In the lab, Mg0.5Zn0.5O (alloy) shows a band gap of 4.5 eV (film). We ran B3LYP on tetragonal MgZnO2 [No. 115] (biaxial ε_∥ = -2%, (001) plane) and found that its calculated band gap is 3.85 eV.

When KNa2As [Immm] is calculated with HSEsol, the calculated band gap is 1.17 eV.

We ran DD-r2SCANH on SrCaNBr [R-3m] and found that its calculated band gap is 4.02 eV.

We ran HSE06 hybrid DFT on marcasite FeS2 [Pnnm] (+1.5% biaxial strain in the (001) plane) and found that its calculated band gap is 2.24 eV.

In the lab, unstrained TaN (ε, hexagonal, P-62m) shows a band gap of 0 eV (a metal, no gap). We ran HISS+SOC on TaN [P-62m] (-1.6% biaxial strain in the (0001) plane) and found that its calculated band gap is 0.00 eV.

When rhombohedral Tl2Ga2Se3Te [No. 160] is calculated with HISS, the calculated band gap is 0.72 eV.

Experiment gives unstrained Cu2O (Pn-3m) a band gap of 2.0 eV (0 K). When cuprite (copper(I) oxide) ([110], [001] shear strain component = +1.5%) is calculated with DFT (PBEsol), the calculated band gap is 0.55 eV.

When tetragonal Sr2ZnSe2F2 [No. 115] is calculated with DFT (PBEsol), the calculated band gap is 2.07 eV.

We ran r2SCAN meta-GGA on rhombohedral Cd7Se3Te4 [No. 160] and found that its calculated band gap is 0.62 eV.

We ran LDA (VWN) on cubic ZrPt4Sn [No. 216] (in the ZrNi4Sn lattice) and found that its calculated band gap is 0.00 eV.

We ran DD-RSH-CAM on tetragonal rubidium azide (RbN3) [No. 123] and found that its calculated band gap is 7.33 eV.

We ran DFT (PBEsol) on orthorhombic LaMn2SbAs [No. 63] and found that its calculated band gap is 0.00 eV.